First-principles data

At the r2SCAN+rVV10 shifted to the HSE06 gap level, Ag2CdIBr3 (P1) shows a real part of the refractive index at 589 nm with the electric field 59° off the a axis of 2.07, a RI at 589 nm (vibration direction 24° from b) of 2.08 and a n at 589 nm along the indicatrix axis 31° from the crystallographic c axis of 2.10.
At the r2SCAN shifted to the HSE06 gap+SOC level, NaTlTeCl6 (P-31c, no. 163) shows a n⊥c (λ = 589 nm) of 2.20 and a c-axis refractive index at 589 nm of 2.22.
According to r2SCAN+U shifted to the HSE06 gap, CoGa2TeO6 (C2/c) has a refractive index at 589 nm for light polarized along b of 2.05, a real part of the refractive index at 589 nm with the electric field 23° off the a axis of 2.11 and a n at 589 nm along the indicatrix axis 10° from the crystallographic c axis of 2.16.
According to r2SCAN+rVV10 shifted to the HSE06 gap, C15H17NO3 (P21, no. 4) has a refractive index n for 589 nm light polarised almost normal to the a–b plane of 1.65, a refractive index at 589 nm for light polarized along b of 1.68 and a real part of the refractive index at 589 nm with the electric field 9° off the a axis of 1.77.